La$_5$Pt$_2$Bi$_5$ (P$\bar{3}$m1) was studied in r²SCAN+D4, where its net moment equals 0.0 μB/atom.

Within GGA-PBEsol, ScGe$_2$Te$_2$ (R$\bar{3}$m) is found to have a volume of 27 Å³/atom.

Within r²SCAN+rVV10, CsLiGa$_2$Te$_2$Se$_2$ (I$\bar{4}$m2) is found to have a volume of 29 Å³/atom.

Mg$_6$Ni$_3$CdZn$_2$Sb$_3$Te$_6$ (P3m1) was studied in r²SCAN+rVV10, where its energy of formation equals -0.6 eV/atom.

OsSbSe (P2$_1$/c) was studied in G0W0 with spin-orbit coupling, where its calculated band gap equals 1.4 eV.

a Sn$_2$O$_3$(0001) slab (R$\bar{3}$) was studied in r²SCAN+rVV10, where its surface energy equals 0.1 J/m2.

CaLaCu$_4$ (C2/m) was studied in r²SCAN, where its bulk modulus equals 59 GPa.

Within r²SCAN, a Ta$_2$NbCo$_3$Si$_3$(121) slab (Pnma) (no spin) is found to have a surface energy of 2.9 J/m2.

Within r²SCAN+U, Ti$_{21}$W$_2$O$_{48}$ (Pmm2) is found to have a net moment of 0.0 μB/atom.

LuMoO$_3$ (Pnma) was studied in HSE, where its calculated band gap equals 2.8 eV.

Within r²SCAN, Na$_2$ZnZrSe$_4$ (Cm) is found to have an electronic permittivity by r2SCAN of 7.06.

Within r²SCAN, a Cu$_6$TaO$_8$(112) slab (I422) is found to have a surface energy of 0.5 J/m2.

Within HSE, LaTmSe$_3$ (Cmcm) (remark: 4f levels left out) is found to have a calculated band gap of 1.1 eV.

Cs$_2$LiGe$_3$As (R3m) was studied in derived from HSE06, and from the study of doping limits (r²SCAN, against HSE06's band edges), where its span between the two doping limits equals 0.93 eV.

Within r²SCAN, TlCu$_4$S$_3$ (P4/mmm) is found to have a density of 6.59 g/cm³, an energy above competing phases of 6 meV/atom, a cohesive energy of 3.61 eV/atom and a states at Fermi level of 0.45 per eV per atom.

Ni$_8$IrAl$_8$Si$_2$ (R3m) was studied in r²SCAN, where its shear modulus equals 82 GPa and its Young's modulus equals 213 GPa.

Within r²SCAN, HfN2 (Pa-3) is found to have a volume of 11 Å³/atom.

Zr$_3$Al$_3$N (Fd$\bar{3}$m) was studied in r²SCAN, where its net moment equals 0.0 μB/atom.

Within r²SCAN, a LaNi$_2$Ru$_3$(20$\bar{2}$1) slab (P6/mmm) is found to have a surface energy of 2.0 J/m2.

Within r²SCAN+rVV10, B1 MgO is found to have a density of 3.62 g/cm³, an energy above competing phases of -1578 meV/atom and a cohesive energy of 5.36 eV/atom. Experiment gives it a density of 3.58 g/cm³ (magnesia) and a cohesive energy of 5.165 eV per atom (rocksalt (B1)).

Within r²SCAN+rVV10, a Cd$_6$ZnSb$_2$Te$_4$(016) slab (C2) is found to have a surface energy of 0.4 J/m2.

Within r²SCAN, an orthorhombic PtSi(101) slab is found to have a work function of 5.0 eV. In experiments on PtSi (Pnma), the work function is 5.4 eV (approximate mid-value of reported values).

Within r²SCAN, Zn$_2$InGaO$_5$ (P6$_3$/mmc) is found to have a bulk modulus of 173 GPa.

Within the study of a defect (r²SCAN+rVV10, against HSE06's band edges), Be on the Ga site (BeGa) in Be$_2$GaAlSbAsTe$_2$ (R3m) is found to have a defect's formation energy in mid-gap, under the growth that favours it of -0.56 eV.